trigonal Ti2W2Cu3 [P3m1, No. 156] (in the unit cell of Ta2Ti2Cu3) was studied in r2SCAN, where its density of electronic states g(E) within roughly 0.2 eV on either side of the Fermi level equals 0.847 states/eV per atom.
Within r2SCAN, tetragonal PtPdZnGa [P4mm, No. 99] (in the unit cell of PtPdAgGa) is found to have a density of electronic states g(E) within roughly 0.2 eV on either side of the Fermi level of 0.296 states/eV per atom, a Fermi-surface average of v_F of 8.068 10⁵ m/s, a modulus of rigidity (Hill average) of 35.93 GPa, a Hill-averaged Young's modulus of 98.13 GPa, an elastic stiffness coefficient c11 of 186.7 GPa and an elastic stiffness coefficient c12 of 77.47 GPa.
Within rev-vdW-DF2, tetragonal V2NbGa2 [P4/mbm, No. 127] is found to have a density of electronic states g(E) within roughly 0.2 eV on either side of the Fermi level of 0.536 states/eV per atom.
Within r2SCAN-L, Cr3Si [Pm-3n] (+3% biaxial strain in the (001) plane) is found to have a density of electronic states g(E) within roughly 0.2 eV on either side of the Fermi level of 0.730 states/eV per atom, an E(ε) − E(0) of 32.79 meV per atom and an average in-plane stress (tensile positive) of 14.76 GPa.